We ran PBEsol + Landauer transport on Mn at the Σ7 (21-30)[0001] symmetric tilt grain boundary in hcp Ru (substituting for Ru, 1.64 solute atoms per nm²) (remark: the same calculation in r2SCAN missed its lab check on pure metals' clean boundaries; what a magnetic solute adds depends strongly on the functional; may not be converged) and found that its spin-up RA product is 1.39 fΩ m² and its RA of the spin-down channel alone is 1.36 fΩ m². We ran PBEsol + Landauer transport on the fcc Cu Σ11 (113)[1-10] symmetric tilt GB with Mn at the boundary (occupying Cu lattice sites, 4.72 solutes per nm²) (remark: the same calculation in r2SCAN missed its lab check on pure metals' clean boundaries; what a magnetic solute adds depends strongly on the functional; may not be converged) and found that its spin-up RA product is 0.181 fΩ m² and its RA of the spin-down channel alone is 1.04 fΩ m².